{"formula": "amorphous phase of Ti54Al36C10", "case": "melted and then quenched", "xc": "LDA on PBEsol geometries", "remark": "some light atoms bonded to each other; a learned potential made the glass", "density of states at the Fermi level [states/(eV atom)]": 0.86}
{"formula": "titanium silicide (TiSi2)", "sg": "Fddd", "case": "freestanding (010) thin film (t = 3.09 nm), a < b < c, 45 atomic layers thick, both surfaces Si-terminated, cut 0.72 Å above the next Ti plane", "xc": "PBEsol on rescaled r2SCAN geometries", "density of states at the Fermi level [states/(eV atom)]": 0.421}
{"formula": "Ru", "sg": "P63/mmc", "case": "random distribution of Sb on the Ru sublattice, defect-to-lattice-site ratio 12.0:100", "xc": "r2SCAN on PBEsol geometries", "density of states at the Fermi level [states/(eV atom)]": 0.80}
{"formula": "amorphous phase of Ta24Ti36N40", "case": "melted and then quenched", "xc": "LDA on PBEsol geometries", "remark": "a learned potential made the glass", "density of states at the Fermi level [states/(eV atom)]": 0.52}
{"formula": "nickel silicide (NiSi)", "sg": "Pnma", "case": "freestanding (100) thin film (t = 1.28 nm), 20 atomic layers, Si termination top and bottom, bulk-truncated d12(Si–Ni) = 0.87 Å, ordered F adatoms (5.4 nm⁻²) on the top face only", "xc": "r²SCAN", "electronic density of states D(EF) per atom of the conducting material [states/(eV atom)]": 0.469}
{"formula": "Os", "sg": "P63/mmc", "case": "freestanding (0001) thin film (t = 0.65 nm), thickness: 3 atomic layers, adsorbate: F (ordered, top side only), coverage: 7.7 atoms/nm²", "xc": "PBEsol on rescaled r2SCAN geometries", "electronic density of states D(EF) per atom of the conducting material [states/(eV atom)]": 0.577}
{"formula": "titanium silicide (TiSi)", "sg": "Pnma", "case": "site-exchange disorder, long-range order parameter S = 0.90 (S = 1 fully ordered, S = 0 fully random), ferromagnetic starting moments", "xc": "PBEsol", "remark": "relaxed without spin", "density of states at the Fermi level [states/(eV atom)]": 0.49, "energy per atom relative to the perfect crystal [eV per atom]": 0.143}
{"formula": "Al3Sc intermetallic", "sg": "Pm-3m", "case": "random distribution of Mg on the Al sublattice, Al-site fraction 4%, overall site fraction 2.9/100", "xc": "PBEsol", "density of states at the Fermi level [states/(eV atom)]": 0.33}
{"formula": "Ti", "sg": "P63/mmc", "case": "freestanding (0001) thin film (t = 5.1 nm), thickness of 22 atomic planes", "xc": "PBEsol on rescaled r2SCAN geometries", "remark": "functionals differ widely on its moments", "density of states at the Fermi level [states/(eV atom)]": 1.06}
{"formula": "platinum silicide (Pt2Si)", "sg": "I4/mmm", "case": "freestanding 1.09-nm-diameter nanowire oriented along the [100] direction, modeled as a periodic Pt16Si8 cell of 24 atoms", "xc": "RPBE on rescaled r2SCAN geometries", "density of states at the Fermi level [states/(eV atom)]": 0.596}
{"formula": "Ta2Si", "sg": "I4/mcm", "case": "free-standing 0.48 nm diameter [110] nanowire, 10 atoms per repeat, as Ta6Si4", "xc": "PBEsol on rescaled r2SCAN geometries", "density of states at the Fermi level [states/(eV atom)]": 0.679}
{"formula": "molybdenum phosphide (MoP)", "sg": "P-6m2", "case": "freestanding 2.05-nm-diameter nanowire oriented along the [0001] direction, modeled as a periodic Mo37P36 cell of 73 atoms", "xc": "RPBE on rescaled r2SCAN geometries", "remark": "functionals differ widely on its moments; its moments gain little, and may vanish with more k-points", "density of states at the Fermi level [states/(eV atom)]": 0.629}
{"formula": "OsSi", "sg": "Pm-3m", "case": "antisite disorder, long-range order parameter 0.75, where 1 is ordered and 0 random, begun with parallel moments", "xc": "LDA on PBEsol geometries", "remark": "run without spin, though such a defect may be magnetic; the lattice partly rebuilt itself on relaxing; relaxed without spin", "density of states at the Fermi level [states/(eV atom)]": 0.27, "energy per atom relative to the perfect crystal [eV per atom]": 0.222}
{"formula": "amorphous Ti48Al12C40", "case": "melt-quenched", "xc": "LDA on PBEsol geometries", "remark": "some light atoms bonded to each other; a learned potential made the glass", "density of states at the Fermi level [states/(eV atom)]": 0.53}
{"formula": "Cu3Al intermetallic", "sg": "Pmmn", "case": "freestanding (100) thin film (t = 0.42 nm), a shorter than b, 2 atomic layers", "xc": "PBEsol on rescaled r2SCAN geometries", "density of states at the Fermi level [states/(eV atom)]": 0.428}
{"formula": "OsAl", "sg": "Pm-3m", "case": "free-standing 1.95 nm thick (100) film, 13 atomic layers, both faces Al-terminated", "xc": "PBEsol on rescaled r2SCAN geometries", "density of states at the Fermi level [states/(eV atom)]": 0.561}